* HfTiMo [P3m1, trigonal]: r2SCAN compression modulus 145 GPa
* Y₂Cu₂O₅ [Pna2₁, orthorhombic]: r2SCAN+U+rVV10 compression modulus 131 GPa